Simulation summary

BaPd2SnSb (space group P4/nmm, no. 129)
functional: MS-PBEl
remark: doubtful
density of states within about 0.2 eV of the Fermi level: 0.476 states/eV per atom

LaCuO3 (space group Ama2, no. 40), Ca dopant on a La site (Ca_La), substitution level 1/8
functional: DFT-r2SCAN
substitution energy: 3.94 eV

HfZr2B6 (space group P-31m, no. 162), neutral vacancy on the Zr sublattice (V_Zr), 27-atom cell, chemical potentials of the pure elements
functional: DFT-HSE06
remark: doubtful: it includes the strain energy of another functional's geometry
formation energy: 6.24 eV

Mg3Ir2ZnSi2 (space group P3m1, no. 156), Cd dopant on a Mg site (Cd_Mg) (next to 4 Ir, 4 Mg and 3 Si), substitution level 1/12
functional: PET-OMat-S (machine-learned potential)
substitution energy: 0.59 eV

CaLa4N4 (space group I4/m, no. 87), (100) surface plane, d_slab = 8.2 Å
functional: DFT-PBEsol
work function: 2.11 eV

InAlPSb (space group R3m), Mg substituting for In (next to 4 Sb), 1 in 8
functional: DFT-HSE06
remark: doubtful
net spin moment of the cell: 0.000 μB
largest spin moment on one atom: 0.000 μB

NaMn3O6 (space group C2/m), (100) surface, 9.4 Å film
functional: DFT-PBEsol
largest spin moment on one atom: 3.119 μB

HfTa2SnSe8 (space group P2/m, no. 10), neutral vacancy on the Ta sublattice (V_Ta), supercell size: 36 atoms
functional: HSE06+D3(BJ)
density of states within about 0.4 eV of the Fermi level: 0.117 states/eV per atom

Fe2Al, slab model of the (0001) surface, around 10 Å thick, {111} surface in the parent cubic setting
functional: mBEEF
net magnetic moment: 1.51 μB per atom

Ti3Mo2Pt (space group P4/mmm, no. 123), (110) surface plane, d_slab = 4.4 Å
functional: DFT-PBEsol
density of states within about 0.2 eV of the Fermi level: 1.511 states/eV per atom

NaRhS2 (space group P-3m1)
functional: MACE-MPA-0 (machine-learned potential)
formation energy: -0.74 eV per atom

Co4Ni5 (space group I4/mmm), (001) surface, 6.9 Å film
functional: DFT-HSE06
remark: doubtful: the run may have ended in a false, metastable or unconverged electronic or spin state
net magnetic moment: 1.39 μB per atom